a Si dangling bond (backed by three Si) near the interface of Si2N2O on Si(001), 1.0 Å into the Si from interface 2, total charge 0, reaction: Si-H → bare Si + H on a nearby anion / HSE06 + transition-state theory with a kT/h prefactor (remark: one path at one site in one model; this method missed its lab check) / log10(k_forward [s⁻¹]), ZPE included, at 125 °C -20.6 / log10(k_forward [s⁻¹]), ZPE included, at 400 °C -6.7 / log10 k_r (s⁻¹, ZPE-corrected, T = 125 °C) -2.7 / log10 k_r (s⁻¹, ZPE-corrected, T = 400 °C) 3.9
Si_2O≡Si dangling bond near the Si(001)/SiO₂ interface, 1.2 Å into the Si from interface 1, total charge 0, reaction: Si-H + H′2 → Si-H′ + HH′ / RPBE + transition-state theory with a kT/h prefactor (remark: one path at one site in one model; the same calculation in HSE06 missed its lab check) / log10(k_forward [s⁻¹]), ZPE included, at 125 °C -14.7 / log10(k_forward [s⁻¹]), ZPE included, at 400 °C -3.2 / log10 k_r (s⁻¹, ZPE-corrected, T = 125 °C) -3.3 / log10 k_r (s⁻¹, ZPE-corrected, T = 400 °C) 3.6
Si₄O₅N₂ on a Si(001) substrate, Si dangling bond (backed by three Si, a model of the Pb1 centre) near the interface, 1.0 Å into the Si from interface 2, total charge 0, reaction: Si-H → bare Si + H on a nearby anion / HISS + transition-state theory with a kT/h prefactor (remark: one path at one site in one model; the same calculation in HSE06 missed its lab check) / log10(k_forward [s⁻¹]), ZPE included, at 125 °C -14.3 / log10(k_forward [s⁻¹]), ZPE included, at 400 °C -2.9
silicon dangling bond back-bonded to three nitrogen atoms near the interface of Si₃N₄ on polar GaN faces, 5.1 Å into the amorphous Si3N4 from interface 2, the N face, (000-1), of GaN against Si3N4, total charge 0, reaction: Si• + NH3 → Si-NH2 + H / RPBE + transition-state theory with a kT/h prefactor (remark: one path at one site in one model; the bonds that change differ from those named; the released atom ends up bonded, not free; a carrier stays in the bands, so the reacting atoms have another charge; not checked against measurements) / log10(k_forward [s⁻¹]), ZPE included, at 125 °C 7.3 / log10(k_forward [s⁻¹]), ZPE included, at 400 °C 9.8 / log10 k_r (s⁻¹, ZPE-corrected, T = 125 °C) 7.4 / log10 k_r (s⁻¹, ZPE-corrected, T = 400 °C) 9.9